Simulation summary

1. [Cu(C5H7NO4)(H2O)3] in water, square pyramidal, doublet, ligand bound by 1 amine N and 1 carboxyl O; ligand, in any protonation state: L-glutamate: B3LYP-D4/C-PCM with no outer waters highest harmonic wavenumber 3835 cm-1
2. aqueous [WOF5]⁻ ion, S = 0 state in an octahedral environment: B3LYP-D4/C-PCM with no outer waters highest harmonic wavenumber 982 cm-1
3. aqueous species Ir(OH)(H2O)5²⁺, S = 0 state in an octahedral environment: B3LYP-D4/C-PCM with no outer waters highest harmonic wavenumber 3783 cm-1
4. aqueous [WO2(C9H6NO)(OH)(H2O)], distorted octahedral, singlet, ligand bound by 1 phenolic O and 1 ring N; ligand, in any protonation state: 8-hydroxyquinolinate: B3LYP-D4/C-PCM with no outer waters highest harmonic wavenumber 3821 cm-1
5. aqueous [Sn(C3H4N2)(OH)(H2O)2]⁺, distorted seesaw, singlet, ligand bound by 1 ring N, protonated at ring N; ligand, in any protonation state: pyrazole: B3LYP-D4/C-PCM with no outer waters highest harmonic wavenumber 3825 cm-1
6. [Zr(C3H2O4)(OH)2(H2O)3] in water, distorted pentagonal bipyramidal, singlet, ligand bound by 2 carboxyl O; ligand, in any protonation state: malonate: B3LYP-D4/C-PCM with no outer waters highest harmonic wavenumber 3830 cm-1
7. [Pd(NO3)(H2O)3]⁺(aq), square planar, singlet, ligand bound by 1 O; ligand, in any protonation state: nitrate: B3LYP-D4/C-PCM with no outer waters highest harmonic wavenumber 3764 cm-1
8. aqueous [Cu(C2H8N2)2]⁺, distorted tetrahedral, singlet, ligand bound by 4 amine N; ligand, in any protonation state: ethylenediamine: B3LYP-D4/C-PCM with no outer waters highest harmonic wavenumber 3564 cm-1
9. C3H4O4 molecule in water, singlet, protonated at carboxyl O ×2; ligand, in any protonation state: malonate: B3LYP-D4/C-PCM with no outer waters highest harmonic wavenumber 3690 cm-1
10. aqueous [Fe(C2H4N4)(OH)(H2O)4]²⁺, octahedral, sextet, ligand bound by 1 ring N, protonated at ring N; ligand, in any protonation state: 3-amino-1,2,4-triazole: B3LYP-D4/C-PCM with no outer waters highest harmonic wavenumber 3812 cm-1
11. [Al(C7H3NO4)(H2O)3]⁺(aq), octahedral, singlet, ligand bound by 2 carboxyl O and 1 ring N; ligand, in any protonation state: dipicolinate: B3LYP-D4/C-PCM with no outer waters highest harmonic wavenumber 3805 cm-1
12. aqueous [AlF2(H2O)4]⁺, octahedral, singlet: B3LYP-D4/C-PCM with no outer waters highest harmonic wavenumber 3818 cm-1
13. [Pt(C6H5N3)(OH)(H2O)2]⁺(aq), square planar, singlet, ligand bound by 1 ring N, protonated at ring N; ligand, in any protonation state: benzotriazole: B3LYP-D4/C-PCM with no outer waters highest harmonic wavenumber 3789 cm-1
14. aqueous [W(OH)5(H2O)]⁻ ion, distorted octahedral, triplet: B3LYP-D4/C-PCM with no outer waters highest harmonic wavenumber 3815 cm-1
15. aqueous [Cu(NO3)(OH)]⁻ ion, linear, singlet, ligand bound by 1 O; ligand, in any protonation state: nitrate: B3LYP-D4/C-PCM with no outer waters highest harmonic wavenumber 3797 cm-1
16. aqueous [Co(C2H4NO2)2(H2O)2], octahedral, quartet, ligand bound by 2 amine N and 2 carboxyl O; ligand, in any protonation state: glycinate: B3LYP-D4/C-PCM with no outer waters highest harmonic wavenumber 3833 cm-1
17. aqueous species Co(NH3)5(H2O)²⁺, octahedral, S = 3/2: B3LYP-D4/C-PCM with no outer waters highest harmonic wavenumber 3837 cm-1
18. aqueous [NbO(O2)2(H2O)2]⁻ ion, roughly pentagonal bipyramidal, singlet, ligand bound by 4 O; ligand, in any protonation state: peroxide: B3LYP-D4/C-PCM with no outer waters highest harmonic wavenumber 3841 cm-1
19. aqueous [WO3(H2SiO4)]²⁻, distorted trigonal bipyramidal, singlet, ligand bound by 2 O, protonated at O ×2; ligand, in any protonation state: silicate: B3LYP-D4/C-PCM with no outer waters highest harmonic wavenumber 3814 cm-1
20. [Pt(C3H4N2)(OH)(H2O)2]⁺(aq), square planar, singlet, ligand bound by 1 ring N, protonated at ring N; ligand, in any protonation state: imidazole: B3LYP-D4/C-PCM with no outer waters highest harmonic wavenumber 3786 cm-1
21. aqueous [CuF(H2O)5]⁺, octahedral, doublet: B3LYP-D4/C-PCM with no outer waters highest harmonic wavenumber 3842 cm-1
22. aqueous [CuF3(OH)]²⁻, square planar, doublet: B3LYP-D4/C-PCM with no outer waters highest harmonic wavenumber 3796 cm-1
23. aqueous [Ta(H2NSO3)(OH)4(H2O)], distorted octahedral, singlet, ligand bound by 1 sulfuryl O; ligand, in any protonation state: sulfamate: B3LYP-D4/C-PCM with no outer waters highest harmonic wavenumber 3825 cm-1
24. aqueous species In(C3H4N2)(OH)(H2O)4²⁺, octahedral, singlet, ligand bound by 1 ring N, protonated at ring N; ligand, in any protonation state: pyrazole: B3LYP-D4/C-PCM with no outer waters highest harmonic wavenumber 3803 cm-1